Simulation summary

Compound & Space group & System & Method & Remark & Result \\
\hline
NbC & F-43m, #216 & Sb at the Nb position, 1 out of 16 & TPSS & - & average DOS within approximately ±0.4 eV of the Fermi level 0.462 states/eV per atom \\
Ni3In & Pm-3m & neutral N interstitial, 32-atom cell & DFT-PBE & doubtful & average DOS within approximately ±0.4 eV of the Fermi level 0.857 states/eV per atom; spin polarization near the Fermi level -3.50 %; total spin magnetic moment of the cell 0.512 Bohr magnetons \\
Al3CuNiIr & P4mm, #99 & neutral interstitial O atom, periodic cell with 24 atoms & DFT (r2SCAN) & - & average DOS within approximately ±0.4 eV of the Fermi level 0.256 states/eV per atom \\
Co6WTa & P4/mmm, #123 & - & DFT-PBEsol & - & average DOS within approximately ±0.4 eV of the Fermi level 0.905 states/eV per atom \\
ZrHfCN & R3m, #160 & Ti at the Zr position, 1 out of 7 & DFT (r2SCAN) & - & average DOS within approximately ±0.4 eV of the Fermi level 0.237 states/eV per atom \\
Pt4CuLa & Cmmm, #65 & - & DFT (r2SCAN) & - & average DOS within approximately ±0.4 eV of the Fermi level 0.561 states/eV per atom; excess enthalpy over a mechanical mixture of P6/mmm LaCu5 and P6/mmm LaPt5 -87.64 meV atom⁻¹ \\
Ti4CoAl7 & Pmmm & Zn substituting for Al (site 2 of 5), 14.3% Zn & DFT (LDA) & not the ground state & average DOS within approximately ±0.4 eV of the Fermi level 0.724 states/eV per atom; total spin magnetic moment of the cell 0.001 Bohr magnetons; maximum atom-resolved spin moment 0.000 Bohr magnetons \\
SnSi3 & Cmcm & - & DFT-PBEsol & - & average DOS within approximately ±0.4 eV of the Fermi level 0.177 states/eV per atom \\